Calculated properties

## molybdenum diselenide (space group No. 187), external pressure of 1 GPa
rev-vdW-DF2 results
harmonic average of the effective mass of holes over crystal directions: 1.067 m0
observed: MoSe2 (phase not stated): hole mass 0.75 m_e (monolayer, spin-resolved, heavier of two spin-split valence bands)

## Zn5S3Se2 (space group No. 160), [0001] axis strained uniaxially by -0.75%
vdW-DF2 results
harmonic average of the effective mass of holes over crystal directions: 0.340 m0
energy difference ΔE with respect to the unstrained lattice: 0.438 meV atom⁻¹
uniaxial stress σ (positive in tension): -0.797 GPa

## C6H8Cl6Cu2N4 (space group P-1), -1.6% biaxial strain in the (001) plane
r2SCAN+D3(BJ) results
remark: not the ground state; doubtful
harmonic average of the effective mass of holes over crystal directions: 1.522 m0

## A-lanthanum oxide, uniaxially strained by +2% along [11-20], zero transverse strain
LAK results
remark: doubtful
harmonic average of the effective mass of holes over crystal directions: 2.155 m0

## CH3N3O2Se (space group No. 2), constrained to the CH3N3O2S lattice
TM results
remark: doubtful
harmonic average of the effective mass of holes over crystal directions: 3.745 m0

## zinc-blende MgSe (space group F-43m), +1.12% shear strain between [001] and [110]
PBEsol+D3 results
harmonic average of the effective mass of holes over crystal directions: 0.505 m0
energy difference ΔE with respect to the unstrained lattice: 0.237 meV atom⁻¹
shear stress: 0.250 GPa

## cesium copper carbide CsCuC2 (space group No. 123), constrained to the RbCuC2 lattice
r2SCAN meta-GGA results
remark: doubtful
harmonic average of the effective mass of holes over crystal directions: 0.685 m0

## cesium bismuth chloride CsBiCl6 (space group No. 166)
GGA-PBEsol results
remark: doubtful
harmonic average of the effective mass of holes over crystal directions: 1.672 m0

## C6H11F6N2P (space group No. 14), external pressure of 2 GPa
rVV10 results
remark: doubtful: two programs disagree under rVV10
harmonic average of the effective mass of holes over crystal directions: 6.345 m0

## C11H15AuCl2N2O2 (space group No. 1)
r2SCAN+D3(BJ)-ATM results
harmonic average of the effective mass of holes over crystal directions: 4.022 m0

## Li4Sr4As3P (space group Pm)
PBEsol+D3(BJ) results
harmonic average of the effective mass of holes over crystal directions: 0.294 m0

## C26H8Br2F14N2O4 (space group No. 2), external pressure of 2 GPa
mBEEF results
remark: doubtful
harmonic average of the effective mass of holes over crystal directions: 4.754 m0